Calculated properties

With r2SCAN ΔSCF, we obtain for an oxygen–selenium defect pair (O_S–Se_S) in 2H-molybdenum(IV) sulfide (2H polytype, at the measured lattice, charge 0, atom: Mo with 1 O at 2.06 Å, 4 S at 2.39 to 2.41 Å and 1 Se at 2.52 Å, 2.1 Å from the defect) (remark: such values missed their lab check, which had only other elements) a Mo 3d binding energy shift with respect to the pristine bulk of 0.17 eV, an initial-state component of the molybdenum 3d XPS chemical shift, referenced to the defect-free host of 0.19 eV and a core-hole screening component of the molybdenum 3d XPS chemical shift vs. the defect-free crystal of -0.02 eV.